Calculated properties

Formula & Symmetry & System & Functional & Remark & Result & measured \\
\hline
Heusler Cu2ZrAl & Fm-3m & (110) surface & RPBE & - & energy of adsorption of OH (GGA-RPBE) -1.41 eV; Cl adsorption energy (RPBE) -2.06 eV; RPBE-calculated ΔE$_{ads}$(Cl) − ΔE$_{ads}$(OH) -0.647 eV & - \\
orthorhombic ZnAlSbTe & Pmn2$_{1}$ & - & HSE06 & - & calculated minimum direct energy gap 2.21 eV; calculated energy gap including spin-orbit interaction 1.96 eV & - \\
(100)-oriented orthorhombic CuAsTe surface & Pnma & - & RPBE & - & H adsorption energy (RPBE) 0.88 eV; energy of adsorption of OOH (GGA-RPBE) 4.293 eV; RPBE-calculated ΔE$_{ads}$(H) − ΔE$_{ads}$(OOH) -3.41 eV & - \\
NdGaO3 & Pnma & - & HSE06 & 4f levels left out & calculated band gap 5.6 eV & band gap 3.8 eV (single crystal) \\